{"formula": "W_4 cluster on monolayer MoTe₂", "case": "no reaction with the surface", "xc": "rev-vdW-DF2", "remark": "the same calculation in r2SCAN+rVV10 missed its lab check; rests on an intact structure that is metastable against reacting with the surface", "energy of the heaped or upright form less the flat-lying form [eV]": -0.84}
{"formula": "gas-phase ion-pair formation e⁻ + GaMe2(CH2Ph) → GaMe(CH2Ph)⁺ + CH3⁻ + e⁻", "xc": "B2GP-PLYP-D3(BJ)//ωB97X-D3(BJ)", "remark": "not checked against measurements", "thermodynamic threshold (T = 0 K) [eV]": 8.93}